DFT results

Q: What does r2SCAN meta-GGA give for Ag2CO3 (space group P-1) (at the lattice parameters of Na2CO3)?
A: The mh* (harmonic average over directions) is 1.349 m0.

Q: What does MS2 give for WMoO4 (space group P-6m2) (-3% biaxial strain in the (0001) plane)?
A: The mh* (harmonic average over directions) is 0.565 m0.

Task: estimate the GLLB-SC result for smithsonite (CO3Zn) ((0001) plane strained biaxially by +1.5%, remaining dimensions unchanged).
Answer: mh* (harmonic average over directions) 1.751 m0

Q: What does DFT (PBE) give for Y4Sb2Se3 (space group P-43m) (on the lattice of Y4Sb2Te3)?
A: The mh* (harmonic average over directions) is 0.211 m0.

Q: What does DFT (PBEsol) give for M'-YTaO4 (space group P2/c) (-1.2% biaxial strain in the (001) plane)?
A: The mh* (harmonic average over directions) is 1.820 m0, the strain energy Es is 3.440 meV per atom and the ⟨σ∥⟩ (tension positive) is -3.560 GPa.

Q: What does DFT-LDA give for K2GeF6 (space group P-3m1) (+1.5% uniaxial strain along [0001]) (remark: doubtful)?
A: The mh* (harmonic average over directions) is 4.825 m0.

Task: estimate the DFT (PBEsol) result for AlGa2N3 (space group P6_3mc) (under +2.25% shear between [0001] and [11-20]).
Answer: mh* (harmonic average over directions) 0.557 m0, strain energy Es 1.675 meV per atom and τ_shear 2.154 GPa

Task: estimate the TPSS result for GaO4Ta (space group P1).
Answer: mh* (harmonic average over directions) 1.870 m0

Task: estimate the optB86b-vdW result for ordered In0.25Ga0.75Se0.5S0.5 (space group P3m1) (at 3 GPa).
Answer: mh* (harmonic average over directions) 0.259 m0

Q: What does DFT (PBE) give for YSc3Al2N6 (space group Cm)?
A: The mh* (harmonic average over directions) is 0.466 m0.

Task: estimate the DFT (PBE) result for ordered Hf0.25Zr0.5Ti0.25O2 (space group Pmm2) (remark: doubtful).
Answer: mh* (harmonic average over directions) 1.245 m0

Task: estimate the DFT (PBE) result for Al2H3O9P3 (space group P6_3/m) (remark: doubtful).
Answer: mh* (harmonic average over directions) 6.361 m0

Task: estimate the DFT (PBEsol) result for Al3Ga2InN6 (space group Cm) (under uniaxial strain of +1.5% in the [100] direction).
Answer: mh* (harmonic average over directions) 0.556 m0, strain energy Es 2.063 meV per atom and uniaxial stress σ (positive in tension) 4.205 GPa

Task: estimate the PBEsol+U result for O2Ti (space group P3_221) (remark: doubtful).
Answer: mh* (harmonic average over directions) 1.732 m0
As measured, O2Ti (anatase, I41/amd) has a hole mass of 0.8 m_e (298 K).

Q: What does DFT (PBEsol) give for C2HfSi (space group R3m) (remark: doubtful)?
A: The mh* (harmonic average over directions) is 1.834 m0.

Q: What does LDA+U give for HfO4V (space group P-4m2) (remark: doubtful: the gap is so narrow that the bands may be inverted)?
A: The mh* (harmonic average over directions) is 1.983 m0.